First-principles data

| Formula | Symmetry | Case | Method | Remark | Result |
|---|---|---|---|---|---|
| K2CdPbO4 | P2/m | neutral Pb vacancy, 32-atom cell | r²SCAN | - | M_tot per cell 4 Bohr magnetons; highest spin moment of any atom 0.672 Bohr magnetons |
| monoclinic calcium aluminum phosphide Ca₃Al₂P₄ | C2/c | Al-site Pb, 1-in-8 replacement | r²SCAN | - | M_tot per cell 1 Bohr magnetons; highest spin moment of any atom 0.124 Bohr magnetons |
| zinc-blende ZnS | F4̄3m | Zn-site As, 1-in-27 replacement | HSE | - | M_tot per cell 1 Bohr magnetons; highest spin moment of any atom 0.293 Bohr magnetons |
| monoclinic indium aluminum phosphide In₂Al₃P₅ | Cm | neutral Al vacancy (site 2 of 3), cell size N_atoms = 30 | GGA-PBEsol | doubtful: the moment doesn't fit the electron count, so bands are partly filled on this k-mesh | M_tot per cell 1.375 Bohr magnetons; highest spin moment of any atom 0.184 Bohr magnetons |
| Sc2PbHfO6 | R3 | Mg substituting for Sc (site 2 of 2), 1 in 8 | r2SCAN+rVV10 | - | M_tot per cell 1 Bohr magnetons; highest spin moment of any atom 0.170 Bohr magnetons |
| L12 Ni₃Fe | - | Ni-site Be, 1-in-24 replacement | MS1 | doubtful | M_tot per cell 40.73 Bohr magnetons |
| InGa3P2Sb2 | R3m | neutral Sb vacancy (next to 1 Ga and 3 In), 32-atom cell | SCAN+rVV10 | doubtful: the moment doesn't fit the electron count, so bands are partly filled on this k-mesh | M_tot per cell 0.683 Bohr magnetons; highest spin moment of any atom 0.061 Bohr magnetons |
| trigonal CaMgS₂O₈ | P3̄m1 | Mg-site Au, 1-in-6 replacement | r2SCAN+rVV10 | - | M_tot per cell 1 Bohr magnetons; highest spin moment of any atom 0.567 Bohr magnetons |
| cubic rubidium nickel fluoride | Pm3̄m | Ni-site Fe, 1-in-6 replacement | r2SCAN-L | doubtful: the run may have ended in a false, metastable or unconverged electronic or spin state | M_tot per cell 2.012 Bohr magnetons; highest spin moment of any atom 3.573 Bohr magnetons |
| Mg2C | Fm-3m | Mn substituting for Mg, 1 in 32 | r2SCAN+rVV10 | - | M_tot per cell 5 Bohr magnetons; highest spin moment of any atom 4.035 Bohr magnetons |
| monoclinic tantalum niobium oxide TaNbO₅ | C2 | O-site H (site 1 of 6), 1-in-20 replacement | r²SCAN | - | M_tot per cell 1 Bohr magnetons |
| Cs2CrHg2Br4 | I4/mmm | Cd substituting for Hg, 1 in 8 | r²SCAN | - | M_tot per cell 16 Bohr magnetons; highest spin moment of any atom 3.627 Bohr magnetons |